First-principles data

CaPt2AlGe [P4/nmm], neutral calcium on the aluminum site, 30-site supercell | r²SCAN+SOC | electronic density of states near the Fermi level (within about 0.4 eV): 0.482 states/eV per atom
Ti4Co5Ir3 [Pm] | HSE06 (remark: doubtful: it relaxed to a cell whose proportions differ from the given one's by over 8%) | electronic density of states near the Fermi level (within about 0.4 eV): 0.412 states/eV per atom
HfSbTe [C2/m] | MS1 | electronic density of states near the Fermi level (within about 0.4 eV): 0.209 states/eV per atom
Au5Cu6Zn [Immm] | r²SCAN+D4 | electronic density of states near the Fermi level (within about 0.4 eV): 0.279 states/eV per atom